Crystal, Space group, Case, Theory, Remark, Result
tetragonal LiVF4, I4_1/a, "(110) face, 3.4 Å film", GGA-PBEsol, -, electron affinity χ 4.94 eV
tetragonal NaFeAs (sodium iron arsenide), P4/nmm, -, rev-vdW-DF2, -, density of states within about 0.4 eV of the Fermi energy 0.594 states/eV per atom
orthorhombic TiSi (titanium monosilicide), Cmmm, "(010) face, 12.6 Å film", GGA-PBE, -, density of states within about 0.2 eV of the Fermi energy 0.691 states/eV per atom
trigonal HfNbS4, P-3m1, "vanadium incorporated on the niobium sublattice, 1 in 4", PBE+D3(BJ), doubtful, cell length a 3.471 angstrom; c lattice constant 11.40 angstrom; ⟨d⟩ from the doped site to its 6 NNs 2.441 angstrom; per-atom volume change ΔV/V0 -0.444 %